## Nb(CH3NCH2)(N(CH3)2)4 adsorbed on Si-terminated NbSi2(10-12)
rev-vdW-DF2 results
shortest adsorbate-to-substrate Nb–Si bond distance: 3.22 Å
shortest adsorbate-to-substrate C–Si bond distance: 1.93 Å
shortest adsorbate-to-substrate N–Nb bond distance: 2.37 Å
shortest adsorbate-to-substrate N–Si bond distance: 1.89 Å
Nb–C bond length in the adsorbate: 2.58 Å
d_max(Nb-N) within the adsorbate: 2.49 Å